Calculated properties

Q: What does HSE06+D3(BJ) give for S8 Ti3 Zr1 in No. 166?
A: The calculated direct band gap is 0.777 eV.

Q: What does SCAN0 give for Hf1 O4 Zr1 in No. 65 (under +1.5% shear between [100] and [001])?
A: The calculated direct band gap is 6.417 eV.

Task: estimate the DFT-HSE06 result for As1 F1 O4 Sn1 in No. 12.
Answer: calculated direct band gap 4.266 eV

Task: estimate the r²SCAN-L result for MgSnAs2O8 in C2/m.
Answer: calculated direct band gap 1.947 eV